Q: What does PET-OMat-S (machine-learned potential) give for NiCuP in P4/nmm?
A: The lowest optical phonon at the zone centre (negative if imaginary) is 63.77 cm⁻¹.

Task: estimate the PET-OMat-S (machine-learned potential) result for wurtzite beryllium sulfide (pressure: 1.5 GPa).
Answer: lowest optical phonon at the zone centre (negative if imaginary) 160.6 cm⁻¹, mean lattice thermal conductivity at 300 K 140.5 W/(m K), lattice thermal conductivity across the c axis at 300 K 144.2 W/(m K), lattice thermal conductivity along the c axis at 300 K 133.0 W/(m K) and mean lattice thermal conductivity at 300 K with a single isotope of each element 151.0 W/(m K)

Task: estimate the r2SCAN meta-GGA result for Pt3Nb2 in I4/mmm.
Answer: lowest optical phonon at the zone centre (negative if imaginary) 44.27 cm⁻¹

Q: What does MACE-MPA-0 (machine-learned potential) give for Z-phase TaCrN in P4/nmm (+1% biaxial strain in the (100) plane)?
A: The lowest optical phonon at the zone centre (negative if imaginary) is 73.54 cm⁻¹.

Task: estimate the r2SCAN meta-GGA result for HfSnO3 in R3m (-4.5% (0001) biaxial strain).
Answer: lowest optical phonon at the zone centre (negative if imaginary) 144.2 cm⁻¹, mean electronic relative permittivity 5.313, long-wavelength refractive index (mean over directions) 2.305 and birefringence (extraordinary less ordinary index) -0.048

Q: What does DFT (PBEsol) give for CsSbS2 in R3m?
A: The lowest optical phonon at the zone centre (negative if imaginary) is 35.72 cm⁻¹.

Task: estimate the HSE06 hybrid DFT result for Al2Ga2As3Sb in Cmm2 (under uniaxial strain of +3% in the [010] direction).
Answer: lowest optical phonon at the zone centre (negative if imaginary) 74.69 cm⁻¹

Task: estimate the r2SCAN meta-GGA result for Sc2YLa3Se3S3 in Cm.
Answer: lowest optical phonon at the zone centre (negative if imaginary) 84.92 cm⁻¹

Task: estimate the PET-OMAD-S (machine-learned potential) result for SnCu3Te4 in I-42m.
Answer: lowest optical phonon at the zone centre (negative if imaginary) 49.08 cm⁻¹

Q: What does DFT (PBEsol) give for AlB2-type magnesium diboride in P6/mmm (under uniaxial strain of +1.5% in the [11-20] direction)?
A: The lowest optical phonon at the zone centre (negative if imaginary) is 331.2 cm⁻¹.

Q: What does MACE-MPA-0 (machine-learned potential) give for SnGdN in P4/nmm?
A: The lowest optical phonon at the zone centre (negative if imaginary) is 10.69 cm⁻¹.

Task: estimate the GAM result for AuRb2Br in R-3m.
Answer: lowest optical phonon at the zone centre (negative if imaginary) 44.95 cm⁻¹, mean electronic relative permittivity 3.004, long-wavelength refractive index (mean over directions) 1.733 and birefringence (extraordinary less ordinary index) -0.039

Q: What does Hartree-Fock give for Ti2FeLiO6 in R3 (remark: not the ground state)?
A: The lowest optical phonon at the zone centre (negative if imaginary) is 197.4 cm⁻¹.

Task: estimate the r2SCAN meta-GGA result for Al7GaN8 in P3m1.
Answer: lowest optical phonon at the zone centre (negative if imaginary) 86.58 cm⁻¹, mean lattice thermal conductivity at 300 K 161.1 W/(m K), lattice thermal conductivity across the c axis at 300 K 206.7 W/(m K), lattice thermal conductivity along the c axis at 300 K 69.85 W/(m K) and mean lattice thermal conductivity at 300 K with a single isotope of each element 164.8 W/(m K)

Task: estimate the vdW-DF2 result for HfWS2Te2 in P-6m2.
Answer: lowest optical phonon at the zone centre (negative if imaginary) 16.39 cm⁻¹

Q: What does DFT (PBEsol) give for NbFe4Au in F-43m (on the lattice of ZrFe4Au)?
A: The lowest optical phonon at the zone centre (negative if imaginary) is 122.9 cm⁻¹.

Q: What does r2SCAN meta-GGA give for SrNbNO2 in I4cm (+0.5% uniaxial strain along [110])?
A: The lowest optical phonon at the zone centre (negative if imaginary) is 70.43 cm⁻¹.

Q: What does r²SCAN+D3(BJ) give for SrThBr6 in C2/m (on the lattice of CaThBr6)?
A: The lowest optical phonon at the zone centre (negative if imaginary) is 21.39 cm⁻¹.

Q: What does PET-OMAD-S (machine-learned potential) give for Al4CuRu3 in P4/mmm?
A: The lowest optical phonon at the zone centre (negative if imaginary) is 113.8 cm⁻¹.

Task: estimate the DFT (PBEsol) result for LuCsS2 in P63/mmc.
Answer: lowest optical phonon at the zone centre (negative if imaginary) 36.21 cm⁻¹

Q: What does r2SCAN meta-GGA give for In2GeTe in I-42d (+1.6% biaxial strain in the (001) plane)?
A: The lowest optical phonon at the zone centre (negative if imaginary) is 42.40 cm⁻¹.

Task: estimate the DFT (PBEsol) result for Ba2CN2Br2 in C2/m (-0.5% (001) biaxial strain).
Answer: lowest optical phonon at the zone centre (negative if imaginary) 60.54 cm⁻¹, mean electronic relative permittivity 3.504 and long-wavelength refractive index (mean over directions) 1.872

Q: What does r2SCAN meta-GGA give for Zn2Mg2STe3 in Pmm2 (using the Mg2Cd2STe3 cell parameters) (remark: doubtful: two programs disagree under PBEsol)?
A: The lowest optical phonon at the zone centre (negative if imaginary) is -32.87 cm⁻¹.

Q: What does r2SCAN meta-GGA give for Cd3Zn2S4Se in R3m?
A: The lowest optical phonon at the zone centre (negative if imaginary) is 26.60 cm⁻¹.

Task: estimate the PET-OMat-S (machine-learned potential) result for IrLaCa2Sr in P4/mmm.
Answer: lowest optical phonon at the zone centre (negative if imaginary) 53.64 cm⁻¹

Task: estimate the DFT-LDA result for CuSr2O2Cl in R-3m.
Answer: lowest optical phonon at the zone centre (negative if imaginary) 61.33 cm⁻¹

Task: estimate the HSE06 hybrid DFT result for CdSiF6 in R-3 (+2% equibiaxial strain in (10-10), other strain components zero).
Answer: lowest optical phonon at the zone centre (negative if imaginary) 72.83 cm⁻¹

Q: What does DFT (PBEsol) give for Eu3Bi2 in P-3m1?
A: The lowest optical phonon at the zone centre (negative if imaginary) is 48.63 cm⁻¹.

Q: What does DFT (PBEsol) give for Ba4H4At3Cl in I4mm?
A: The lowest optical phonon at the zone centre (negative if imaginary) is 45.19 cm⁻¹, the mean electronic relative permittivity is 4.847, the long-wavelength refractive index (mean over directions) is 2.201 and the birefringence (extraordinary less ordinary index) is 0.005.

Task: estimate the DFT (PBEsol) result for CaRbCsH4 in I4mm.
Answer: lowest optical phonon at the zone centre (negative if imaginary) 54.05 cm⁻¹, mean electronic relative permittivity 3.270, long-wavelength refractive index (mean over directions) 1.808 and birefringence (extraordinary less ordinary index) -0.017

Task: estimate the r2SCAN meta-GGA result for HfTiSi2C4 in P3m1.
Answer: lowest optical phonon at the zone centre (negative if imaginary) 48.06 cm⁻¹, mean electronic relative permittivity 11.02 and long-wavelength refractive index (mean over directions) 3.319

Q: What does r2SCAN meta-GGA give for Ca2SrSSe2 in Immm?
A: The lowest optical phonon at the zone centre (negative if imaginary) is 110.3 cm⁻¹, the mean electronic relative permittivity is 4.807 and the long-wavelength refractive index (mean over directions) is 2.193.